At the r²SCAN level, SrBi₃ (#221) shows a magnetic moment of 0.00 μB/atom.
According to r²SCAN, Ga₄As₃P (#215) has a formation energy of -0.47 eV/atom.